Computed values

An Au_i center in 2H-aluminum nitride (direction-averaged, defect charge +1, carrier-phonon scattering not included) was studied in r²SCAN + T-matrix and Boltzmann transport (remark: this method missed its lab check on dopants that give free carriers; the defect's scattering is probably a little low; rough, as it's largely extrapolated to long waves; rough, as an atom is too loosely held to be harmonic), where its κ_L at 300 K with 1 × 10²¹ defects/cm³ equals 17.6 W m-1 K-1.
Within PBE0-D3(BJ)//ωB97X-D3(BJ), the gas-phase dissociative ionization e⁻ + Hf(NMe2)3(OAc) → Hf(NMe2)2(OAc) + NMe2⁺ (rearranged) + 2 e⁻ (remark: not checked against measurements) is found to have a thermochemical onset at 0 K of 9.91 eV.
The reaction Si-O + NH3 → Si-NH2 + H-O of one molecule with one Si-O bond in densified SiO2 glass (mean value for 3 representative bonds) was studied in r²SCAN+rVV10 (remark: this method missed its lab check on reaction energies; the glass is a bond-switching model; at some sites the attacked bond doesn't fully break), where its overall reaction energy from the free gas molecule and guest-free glass to the product (negative if downhill) equals 1.33 eV.
Within HISS, Re on Ti's site in rutile TiO2 [P42/mnm] (net spin 3 μB at charge 0 and 4 μB at charge -1) (remark: the spin is unsure; depends on the cell's size; from an extrapolated curve; such barriers missed their lab check, and real ones can be far lower) is found to have a classical barrier for electron capture at charge state 0 (configuration-coordinate diagram) of 0.02 eV and a Marcus barrier height for electron trapping at the defect with charge 0 of 0.02 eV.
The Si_C-F_i complex in 4H-silicon carbide (C(k) site, total magnetization 0 μ_B (q = +3) and 1 μ_B (q = +2)) was studied in r²SCAN (remark: one charge is never the lowest (negative U); the carrier changes its orbital on the way; such barriers missed their lab check, and real ones can be far lower), where its classical activation energy for hole capture at charge +2, from the CC diagram equals 0.20 eV.
An In atom (bonded to 6 O at 2.09 to 2.25 Å) (the higher in coupling of 2 such) in amorphous oxide of In and Ga in the atomic ratio 3:1 (melt-quench model no. 6, without defects) was studied in LAK on r²SCAN geometries (remark: such values missed their lab check, which had only other elements; a learned potential made the glass), where its ¹¹⁵In quadrupolar coupling constant C_Q equals 144 MHz.
Within r²SCAN, a free-standing 4.91 nm thick (110) film of Mo [Im-3m] (22 atomic layers, 300 K, current along [1-1-1], by projection on atomic spheres) is found to have a ballistic conductance projected onto layer 19 from the top, normalized to the total of 4.2 %, a ballistic conductance projected onto layer 20 from the top, normalized to the total of 4.2 %, a ballistic conductance projected onto layer 21 from the top, normalized to the total of 3.9 % and a ballistic conductance projected onto layer 22 from the top, normalized to the total of 7.2 %.
Within r²SCAN-D4/SMD//B3LYP-D4, the aqueous-phase reaction of H2O2 with the aluminum silicate model cluster Al(OH)2(H2O)–OSi(OH)3 that breaks the Al–O bond but preserves the O–O bond (microsolvated by 3 extra waters, 1 mol/L etchant, metal binds the entering ligand first) (remark: this method missed its lab check; the metal has fewer neighbors than in many solids, so may react far more easily than its film; the metal may hold too few waters; ωB97M-V's barriers on metals are below measured ones; forms with a further bridge, which can be much lower, were left out) is found to have a free energy of activation ΔG_act (25 °C, max. rise from reactants or any prior minimum) of 52.0 kJ/mol and a log10(k_Eyring/s⁻¹) per bond at 25 °C with 1 mol/L etchant of 3.7.
The etch step (*Si)2(*SiCl)SnCl + Cl(g) → Sn-Cl-Si, with the radical bridging the two atoms whose bond has parted (Cl• breaking the Sn-Si back bond, from the Sn side; Sn in place of the reacting Si atom) on (2×1)-reconstructed Si(100) carrying one Cl on every dimer atom (surface area of 1.18 nm² per cell) was studied in r²SCAN+rVV10 (remark: other bonds change too; without the halogen atom's spin-orbit coupling), where its change in zero-point energy from the separated reactants to the product equals 0.02 eV.
An H atom (neighbours Ga at 1.71 Å (which has 3 O), Ga at 1.74 Å (3 O); nearest O at 2.56 and 2.68 Å) at an O vacancy holding one H (charge +1; as H on metal; the missing O was bonded to 3 Ga; nearest metals Ga at 1.8 Å, Ga at 1.9 Å, Ga at 2.5 Å, Zn at 3.4 Å and Zn at 3.6 Å) in amorphous oxide of Ga and Zn in the atomic ratio 1:2 was studied in LAK on r²SCAN geometries (remark: such values missed their lab check, which had only other elements; a learned potential made the glass; includes a lasting rearrangement of the glass), where its ²H C_Q equals 0.072 MHz and its asymmetry η_Q of the quadrupole coupling tensor equals 0.24.
the intermediate in the aqueous cleavage of the Si-Sb bond of SiH2(OH)-SbH2 (a cluster model of antimony-doped silicon) by HF with H3O⁺ (3 further explicit waters, etchant at 1 mol/L, its parts already together, associative path; at this point: adduct) was studied in B3LYP-D4/C-PCM, where its d(Si–Sb) for the bond to the leaving group equals 2.617 Å, its length of the new Si-F bond equals 1.860 Å and its angle θ between the newly formed bond and the bond to the leaving group (LG) equals 92 °.
Within r²SCAN on HSE06 geometries, Be on C's site next to Sn on C's site in C [Fd-3m] (charge +1, spin 1/2, about Cs symmetry, nucleus: Sn with 6 C at 1.97 to 2.28 Å and 1 Be at 2.08 Å, part of the defect, 2.0 Å from the atom with the most spin) (remark: the isotropic part lacks core polarization) is found to have an isotropic ¹¹⁹Sn hyperfine coupling constant A_iso of 667 MHz and an anisotropic ¹¹⁹Sn hyperfine coupling constant b (A∥ = a + 2b) of -66.1 MHz.
outward migration of atomic fluorine at the silicon-terminated (021) surface of ZrSi2 (axes c < a < b, the most weakly bound atom of an adsorbed layer of 9.8 F atoms/nm² (6 per cell), with the others left on the surface, from its most stable site up to 2.58 Å deep to that on the surface) was studied in RPBE + harmonic transition-state theory on rescaled rev-vdW-DF2 geometries and vibrations (remark: not checked against measurements; metastable, as a structure with a displaced host atom lies lower; a whole plane shifted sideways, so it may depend on the slab's size; a lower minimum on the inner side makes the barrier from there higher; the saddle leads to a state with another adatom moved), where its log10 of the rate coefficient in 1/s at 200 °C equals 1.7, its log10 of the rate coefficient in 1/s at 300 °C equals 3.6 and its log10 of the rate coefficient in 1/s at 400 °C equals 5.0.
Gd-substituted Pbca HfO2 (antipolar orthorhombic), Gd/(all cations) = 6.25%, compensating O vacancy site fraction = 1.56% (lattice-matched to the polar phase's (111) plane under +1% biaxial strain, own minimum-energy orientation, cation disorder from a single Hf30Gd2O63 SQS) was studied in HSE06 on r²SCAN+rVV10 geometries (remark: not checked against measurements; 4f levels left out), where its shift of the highest occupied level from its position in the polar Pca2_1 film, using anion alignment equals -0.10 eV and its conduction-band offset relative to the polar Pca21 film (anion-aligned) equals 0.57 eV.
Within PBEsol ΔSCF on r²SCAN+rVV10 geometries, a surface W atom (bonded to 10 W, and to C and Al of the adsorbate; 0.1 Å above the adsorbate-free surface's top heavy atom; one of 2 alike) beside intact adsorbed AlEt3 on bare W(110) (coverage 0.88 per nm²) (remark: its lab check passed, but had no case like this; at best metastable, as a reacted form is lower) is found to have a W 4f7/2 binding energy (referenced to the Fermi level, calibrated to one measured line) of 31.13 eV and a ΔE_B(W 4f7/2) relative to the substrate line of -0.26 eV.
Within LAK on r²SCAN+rVV10 geometries, N-doped 2H-MoS2 (P63/mmc) with 2.08% of S sites substituted (7.7×10²⁰ cm⁻³) (bulk layered host at its undoped r2SCAN+rVV10 lattice constants, regularly spaced neutral dopants, without spin-orbit effects) (remark: not checked against measurements) is found to have a depth of the Fermi level below the VBM (pristine host, same hole density, compensating jellium) of 0.385 eV.